Computed values

CuGa<sub>2</sub>PN<sub>4</sub> [No. 82] / r²SCANh / atomic volume 10.3 Å³ per atom
CaCdUF<sub>8</sub> [No. 119] / r²SCAN / E<sub>form</sub> -3.62 eV/atom
Ti<sub>3</sub>O<sub>4</sub> [No. 139] / r²SCAN / E<sub>form</sub> -3.02 eV/atom
KEu2InS4 [I-42m] / r²SCAN+rVV10 / crystal density 5.09 g/cm3 / E<sub>compound</sub> − E<sub>competing</sub> phases 152 meV atom⁻¹ / cohesive energy 4.26 eV/atom
CuZn<sub>2</sub>Mn<sub>3</sub>O<sub>8</sub> [No. 2] / r²SCAN (remark: the magnetic order is undecided) / net magnetization 0.14 Bohr magnetons per atom
Rh<sub>2</sub>SbTe<sub>2</sub> [No. 12] / the learned potential PET-MAD, at its own relaxed structure and not DFT's / atomic volume predicted by a machine-learning interatomic potential 22.40 Å³ per atom / energy of formation ΔE<sub>f</sub> from a machine-learned interatomic potential -0.498 eV/atom / MLIP-predicted energy above the convex hull of competing phases 4 meV atom⁻¹
Co<sub>2</sub>MnGe [No. 225], transition: Curie / PBE disordered spins, mean field / mean-field estimate of the Curie point from a disordered-spin calculation 1042 K
Y<sub>2</sub>Ni<sub>11</sub>Be<sub>6</sub> [No. 166] / r²SCAN / crystal density 6.80 g/cm3 / E<sub>compound</sub> − E<sub>competing</sub> phases 110 meV atom⁻¹ / cohesive energy 4.64 eV/atom / N(E<sub>F</sub>) 0.68 per eV per atom
La<sub>2</sub>CdS<sub>2</sub>I<sub>4</sub> [No. 166] / r²SCAN+rVV10 / atomic volume 35.9 Å³ per atom
YZrTaO<sub>6</sub> [No. 15] / r²SCAN / E<sub>form</sub> -3.52 eV/atom
Sr<sub>2</sub>AlTaO<sub>6</sub> [No. 148] / GGA-PBE / computed direct gap E<sub>g</sub>^dir 3.68 eV
BaPrMn2O5 [P4/mmm] / r²SCAN / crystal density 6.41 g/cm3 / E<sub>compound</sub> − E<sub>competing</sub> phases -37 meV atom⁻¹ / N(E<sub>F</sub>) 0.08 per eV per atom